First-principles data

With PBEsol, we obtain for 15R-SiC in R3m (+0.75% biaxial strain in the (0001) plane) a directionally averaged hole effective mass (harmonic mean) of 0.612 m_e. Measurements on unstrained SiC (phase not stated) find a hole mass of 1 m_e.

Calculations on Cd$_2$Be$_2$Se$_3$Te in P3m1, #156 with PBE+D3(BJ) yield a calculated minimum direct energy gap of 1.189 eV.

With SevenNet-l3i5 (machine-learned potential), we obtain for Ni$_2$CoW in F$\bar{4}$3m, #216 a C11 of 203.4 GPa, a C12 of 267.9 GPa and a C44 of 157.0 GPa.

With Stillinger-Weber (force field), we obtain for Zn2SSe in P3m1 a volume per atom of 21.3 Å3/atom.

Calculations on MoCrB8 in C2/m (at 3 GPa) with PBEsol yield a DOS near E$_F$ (about ±0.2 eV) of 0.100 states/eV per atom.

Calculations on PdLi$_2$O$_2$ in Immm, #71 with GW (G0W0@PBEsol) yield a calculated E$_g$ of 2.95 eV.

With PBE, we obtain for BeCd2HgS4 in Pm a volume per atom of 22.8 Å3/atom.

With PBEsol, we obtain for ordered Sc$_{0.5}$Al$_{0.5}$N in P3m1, #156 (P = 20 GPa) a lowest ω$_{opt}$(Γ) (< 0 if imaginary) of 189.1 1/cm, an average ε$_∞$ of 6.184, a mean long-wavelength refractive index of 2.487 and an extraordinary minus ordinary refractive index of 0.131.